DFT results

a test of r²SCAN+U's magnetic order (no splitting calculated) run on rhombohedral Mo₂O₁₁V₂ [R3̄m] (remark: not an altermagnet) finished: average altermagnetic spin splitting (HSE06) = 0.000 eV
HSE06 run on orthorhombic YMO finished: average altermagnetic spin splitting (HSE06) = 0.014 eV
a test of r²SCAN+U's magnetic order (no splitting calculated) run on triclinic F₆MgO₂V₂ [P1] (remark: not an altermagnet) finished: average altermagnetic spin splitting (HSE06) = 0.000 eV
a test of r²SCAN+U's magnetic order (no splitting calculated) run on monoclinic Bi₅O₁₂V₂ [C2] (remark: not an altermagnet) finished: average altermagnetic spin splitting (HSE06) = 0.000 eV
a test of r²SCAN+U's magnetic order (no splitting calculated) run on tetragonal Cu₅MgO₈ [I4̄m2] (remark: not an altermagnet) finished: average altermagnetic spin splitting (HSE06) = 0.000 eV
a test of r²SCAN's magnetic order (no splitting calculated) run on hexagonal gadolinium indate (remark: not an altermagnet) finished: average altermagnetic spin splitting (HSE06) = 0.000 eV
a test of r²SCAN+U's magnetic order (no splitting calculated) run on Bi2NiO6 [P42/mnm] (remark: not an altermagnet) finished: average altermagnetic spin splitting (HSE06) = 0.000 eV
a test of r²SCAN+U's magnetic order (no splitting calculated) run on rhombohedral CuGdO₂ [R3̄m] (remark: not an altermagnet) finished: average altermagnetic spin splitting (HSE06) = 0.000 eV
a test of r²SCAN+U+rVV10's magnetic order (no splitting calculated) run on monoclinic CoPO₄ (cobalt(III) phosphate) [Cc] (remark: not an altermagnet) finished: average altermagnetic spin splitting (HSE06) = 0.000 eV
a test of r²SCAN+U's magnetic order (no splitting calculated) run on Ce4Mn4O11 [Pm] (remark: not an altermagnet) finished: average altermagnetic spin splitting (HSE06) = 0.000 eV
a test of r²SCAN+U's magnetic order (no splitting calculated) run on orthorhombic La₃O₆V [Cmc2₁] (remark: not an altermagnet) finished: average altermagnetic spin splitting (HSE06) = 0.000 eV
HSE06 run on rhombohedral BiFeO3 [R3c] finished: average altermagnetic spin splitting (HSE06) = 0.051 eV
a test of r²SCAN's magnetic order (no splitting calculated) run on double perovskite strontium copper tellurate (remark: not an altermagnet) finished: average altermagnetic spin splitting (HSE06) = 0.000 eV
a test of r²SCAN+U's magnetic order (no splitting calculated) run on monoclinic vanadium trioxide (remark: not an altermagnet) finished: average altermagnetic spin splitting (HSE06) = 0.000 eV
a test of r²SCAN+U's magnetic order (no splitting calculated) run on monoclinic O₈V₂W [Cm] (remark: not an altermagnet) finished: average altermagnetic spin splitting (HSE06) = 0.000 eV
a study of an altermagnet's splitting in HSE06 (with r²SCAN+U's k-mesh correction) run on NiThO3 [Pnma] (remark: from a coarse k-mesh) finished: average altermagnetic spin splitting (HSE06) = 0.021 eV
HSE06 run on orthorhombic TbCrO₃ (terbium chromite) [Pnma] finished: average altermagnetic spin splitting (HSE06) = 0.023 eV
a test of r²SCAN+U's magnetic order (no splitting calculated) run on triclinic FeTiO₃ (ferrous titanate) [P1̄] (remark: not an altermagnet) finished: average altermagnetic spin splitting (HSE06) = 0.000 eV
a test of r²SCAN+U's magnetic order (no splitting calculated) run on cubic F₆HfV [Fm3̄m] (remark: not an altermagnet) finished: average altermagnetic spin splitting (HSE06) = 0.000 eV
HSE06 run on monoclinic F₆PdTl [P2₁/c] finished: average altermagnetic spin splitting (HSE06) = 0.005 eV
HSE06 run on orthorhombic yttrium orthoferrite finished: average altermagnetic spin splitting (HSE06) = 0.017 eV